Computed values

* alpha-tellurium(IV) oxide, aluminum-on-tellurium substitution, in the growth that favours it most, with chemical potentials relative to the elements of -6.92 eV for Al and -0.97 eV for Te: r²SCAN with HSE06 band edges (remark: not checked against measurements) charge-state -1 formation energy (E_F at the VB maximum) 3.62 eV, charge-state -3 formation energy (E_F at the VB maximum) 9.86 eV, defect formation enthalpy with the Fermi energy at midgap 1.54 eV
* ferroelectric orthorhombic hafnium(IV) oxide, potassium-on-hafnium substitution, in the growth that favours it most, with chemical potentials relative to the elements of -2.26 eV for K and -9.15 eV for Hf: r²SCAN with HSE06 band edges (remark: not converged with the cell's size; not checked against measurements) charge-state -1 formation energy (E_F at the VB maximum) 7.20 eV, charge-state -3 formation energy (E_F at the VB maximum) 10.23 eV, defect formation enthalpy with the Fermi energy at midgap 1.11 eV
* monoclinic ZrO2 [P21/c], N on O's site, on the 4e site with 3 Zr + 1 O neighbours at a mean 2.21 Å, with the pure elements as reservoirs: HSE06 (remark: not checked against measurements) charge-state 0 formation energy (E_F at the VB maximum) 5.57 eV, charge-state -1 formation energy (E_F at the VB maximum) 7.63 eV
* zinc-blende boron monophosphide, tungsten-on-boron substitution, in the growth that favours it most, with chemical potentials relative to the elements of -0.43 eV for W and -0.56 eV for B: r²SCAN with HSE06 band edges (remark: not converged with the cell's size; not checked against measurements) charge-state +2 formation energy (E_F at the VB maximum) 5.36 eV, charge-state +1 formation energy (E_F at the VB maximum) 4.87 eV, charge-state 0 formation energy (E_F at the VB maximum) 5.76 eV, charge-state -1 formation energy (E_F at the VB maximum) 7.28 eV, defect formation enthalpy with the Fermi energy at midgap 5.76 eV
* C-type yttrium sesquioxide, interstitial argon, in the growth that favours it most, with chemical potentials relative to the elements of 0 eV for Ar: r²SCAN with HSE06 band edges (remark: a lower state may be missing; not checked against measurements) charge-state +1 formation energy (E_F at the VB maximum) 4.29 eV, charge-state 0 formation energy (E_F at the VB maximum) 4.24 eV, defect formation enthalpy with the Fermi energy at midgap 4.24 eV
* anatase titanium(IV) oxide, interstitial chromium, in the growth that favours it most, with chemical potentials relative to the elements of -0.15 eV for Cr: r²SCAN with HSE06 band edges (remark: a lower state may be missing; not checked against measurements) charge-state +4 formation energy (E_F at the VB maximum) -11.98 eV, charge-state +3 formation energy (E_F at the VB maximum) -9.49 eV, charge-state +2 formation energy (E_F at the VB maximum) -6.27 eV, defect formation enthalpy with the Fermi energy at midgap -4.71 eV
* germanium, interstitial silver, in the growth that favours it most, with chemical potentials relative to the elements of 0 eV for Ag: r²SCAN with HSE06 band edges (remark: an unsure finite-size correction; a lower state may be missing; not checked against measurements) charge-state +1 formation energy (E_F at the VB maximum) 2.07 eV, defect formation enthalpy with the Fermi energy at midgap 2.45 eV
* B3 aluminum monophosphide, sulfur-on-phosphorus substitution, in the growth that favours it most, with chemical potentials relative to the elements of -2.07 eV for S and -1.49 eV for P: r²SCAN with HSE06 band edges (remark: not checked against measurements) charge-state +1 formation energy (E_F at the VB maximum) -1.33 eV, defect formation enthalpy with the Fermi energy at midgap -0.19 eV